Calculated properties

formula & symmetry & case & functional & result \\
\hline
bixbyite indium(III) oxide & Ia$\bar{3}$, #206 & Pt$_\text{In}$ center, charge +1, on the In site with 6 O at 2.18 Å, atom: In with 6 O at 2.12 to 2.22 Å, 3.8 Å from the defect & DFT-r2SCAN & ground-state partial charge on indium from Bader analysis 1.93 e; defect-induced change in the Bader charge on indium 0.00 e \\
monoclinic IGZO & P2/m, #10 & O$_\text{i}$ center, row arrangement of Ga and Zn, net charge 0, at the O position 1.94 Å from 1 Ga and 2.21 to 2.23 Å from 3 In & DFT-r2SCAN & average partial charge from Bader analysis of 2 indium atoms 3.0 Å away from the defect center 1.94 e; average partial charge from Bader analysis of 2 oxygen atoms 3.1 Å away from the defect center -1.28 e; average partial charge from Bader analysis of 2 zinc atoms 3.1 Å away from the defect center 1.33 e; net atomic charge from Bader analysis for one O atom 3.4 Å from the center of the defect -1.30 e; net atomic charge from Bader analysis for one O atom 3.8 Å from the center of the defect -1.31 e; net atomic charge from Bader analysis for one O atom 3.9 Å from the center of the defect -1.30 e \\